First-principles data

crystal; space group; functional; calculated offset of the absorption onset above the band gap [eV]; energy at which direct absorption first reaches 10 per micrometre [eV]; direct optical absorption coefficient α at λ = 589 nm [per μm]; ideal solar cell efficiency η (thickness L = 0.5 μm, direct absorption) [%]
RbCuRhCl6; C2; r2SCAN+rVV10 shifted to the HSE06 gap; 0.07; 2.90; 0.00; 10.7